Calculated properties

According to r2SCAN meta-GGA, a ScW₂(311) slab (space group Fd3̄m, no. 227) has an electron work function of 3.8 eV.

According to phonons at Γ and the response to a field (r2SCAN+rVV10), AgIn₅Te₈ (space group P4̄2m, no. 111) has a relative permittivity ε_r (static, AMSET input) of 12.5 and an effective POP energy of 16 meV.

According to linear response in PBEsol, indium(I) sulfide (In₂S) (space group P3̄m1, no. 164) has an electron-phonon coupling constant of 0.98.

According to r2SCAN+rVV10, AgHg₂GaSe₂S₂ (space group Cm, no. 8) has a net spin moment of 0.0 μB per atom.

At the HSE06 hybrid DFT level, Si₂BP (space group I4̄2d, no. 122) (carriers: holes) shows a HSE06 hole effective mass along the lightest direction of 0.35 m₀, a HSE06 hole effective mass along the heaviest direction of 0.39 m₀, an assured valence-band density of states effective mass at the HSE06 level of 0.70 m₀, a hole Fermi surface complexity factor (HSE06) of 2.7, an assured HSE06 complexity factor for holes of 2.7 and a smallest HSE06-calculated vertical energy distance from the hole band to the next band near the VB edge of 0.02 eV.

At the r2SCAN meta-GGA level, full-Heusler Co₂MnGa shows a density of 8.80 g cm⁻³, an E_hull (compound itself excluded from the hull) of 1 meV/atom, an E_coh per atom of 4.10 eV/atom and a density of states at the Fermi level of 0.60 per eV per atom.

According to DFT (PBEsol), a CaMg₄Zn(001) slab (space group Pmma, no. 51) has an electron work function of 3.1 eV.

At the r2SCAN meta-GGA level, TiNbAl₂Ge₂ (space group Amm2, no. 38) shows a shear modulus of 87 GPa and a Young's modulus (Y) of 214 GPa.